First-principles data

Q: What does HSE06 ΔSCF on r2SCAN+rVV10 geometries give for an O atom (in Cl2HfO; bonded to Hf; accepting an H bond from O) of the adsorbed product of the step O-HfCl3* + O → O-HfOCl2* + Cl (earlier: HfCl4 binds at O-H and loses Cl as HCl) on silanol-terminated SiO$_{2}$ (α-cristobalite, (101) face) with 4.9 single ≡Si–OH sites per nm² (coverage 0.61 per nm²) (remark: not checked against measurements; the product may have lower forms; less sure, as electrons probably drifted into a level that the hole pulls down; about the mean of a spin-split line)?
A: The core-level O 1s binding-energy shift (relative to O bonded to 2 H in gaseous H2O) is -3.16 eV.

Q: What does DFT (PBEsol) give for fluorine solute at the Σ5 (310)[001] coincidence-site-lattice symmetric tilt boundary in bcc tungsten (one solute atom per 0.79 nm²) (remark: only its sign in r2SCAN was checked against measurements)?
A: The Rice-Wang change in the work of separation per solute atom (negative if embrittling) (solute at its most stable site on either fracture surface) is -4.15 eV.